Task: estimate the a mean-field microkinetic model on r2SCAN+rVV10//rev-vdW-DF2 (worse than guessing on published processes) result for thermal ALD of NbSi2 on Si-terminated NbSi2(10-12) from NbH3Cp2, then SiH3CH3 (doses: 10 Pa for 2 s then 100 Pa for 10 s, with 5 s purges) (remark: this model missed its lab check; the model has no sink for the precursor's carbon, so any that stays limits growth; saturation is unsure, as dense layers rebuild the surface; no growth of NbSi2, with solid C favoured; that may be false, as this functional puts deposition too far uphill).
Answer: net Nb growth per cycle at 200 °C 0.00 atoms/nm², net Si growth per cycle at 200 °C 0.00 atoms/nm², net Nb growth per cycle at 300 °C 0.00 atoms/nm² and net Si growth per cycle at 300 °C 0.00 atoms/nm²